Computed values

Compound & Case & Functional & Result \\
\hline
rearranged form of fluorinated wurtzite ZnO(10-10), with F & recoil ejection of F from the surface, kick along the outward normal to the F atom, which has 3 F-Zn bonds to the surface and lies 1.93 Å below the highest atom, 1.34 nm² cell at 0 K, one trajectory after a recoil of 7.238 eV & r2SCAN molecular dynamics & normal translational energy En of F at time 6.35 fs 6.80 eV; normal translational energy En of F at time 13.07 fs 5.66 eV; normal translational energy En of F at time 19.28 fs 4.46 eV; normal translational energy En of F at time 27.92 fs 3.09 eV; normal translational energy En of F at time 38.43 fs 1.99 eV; normal translational energy En of F at time 49.03 fs 1.43 eV \\
initially bare Ge(100), with buckled dimers (p(2×2)), then modified (added F: 1.6 per nm²) & recoil ejection of F from the surface, kick along the outward normal to the F atom, which has 1 F-Ge bond to the surface and is outermost, 1.28 nm² cell at 0 K, one trajectory after a recoil of 5.173 eV & r2SCAN molecular dynamics & normal translational energy En of F at time 7.8 fs 3.86 eV; normal translational energy En of F at time 17.3 fs 2.41 eV; normal translational energy En of F at time 27.1 fs 1.64 eV; normal translational energy En of F at time 41.23 fs 1.16 eV; normal translational energy En of F at time 57.56 fs 0.92 eV \\
α-cristobalite SiO2(101) with 4.9 ≡Si–OH per nm² and 0.6 added HF per nm² & recoil ejection of F from the surface, kick along the outward normal to the F atom, which has 1 F-Si bond to the surface and lies 1.62 Å below the highest atom, 1.63 nm² cell at 0 K, one trajectory after a recoil of 8.628 eV & r2SCAN molecular dynamics & normal translational energy En of F at time 5.99 fs 6.80 eV; normal translational energy En of F at time 12.99 fs 4.72 eV; normal translational energy En of F at time 19.84 fs 3.47 eV; normal translational energy En of F at time 30.34 fs 2.49 eV; normal translational energy En of F at time 39.34 fs 2.12 eV; normal translational energy En of F at time 51.34 fs 1.76 eV \\
Mo(110), with half a layer of O in threefold hollows (2×1), then modified (added F: 7.2 per nm²) & recoil ejection of F from the surface, kick along the outward normal to the F atom, which has 3 F-Mo bonds to the surface and lies 0.02 Å below the highest atom, 1.12 nm² cell at 0 K, one trajectory after a recoil of 5.287 eV & r2SCAN molecular dynamics & normal translational energy En of F at time 7.6 fs 4.26 eV; normal translational energy En of F at time 16.56 fs 2.75 eV; normal translational energy En of F at time 25.85 fs 1.77 eV; normal translational energy En of F at time 39.94 fs 1.12 eV; normal translational energy En of F at time 56.84 fs 0.87 eV \\